## MgSnO3 (C2/m, monoclinic), (001)-oriented surface, slab thickness = 6.0 Å
PBEsol results
surface energy: 0.90 J/m²

## TaNb3CN3 (Pmm2, orthorhombic)
LDA results
density of states within about 0.4 eV of the Fermi level: 0.338 states/eV per atom

## CdZnSeTe (P3m1), (11-20) surface, 4.3 Å film
PBEsol results
mean distance to the nearest neighbour: 2.467 Å
distance between the film's outermost nuclei: 2.608 Å
shortest distance between two atoms: 2.380 Å

## CdS, film, in (11-20) orientation,, thickness: approx. 8 Å
HSE06@PBE results
calculated band gap: 2.69 eV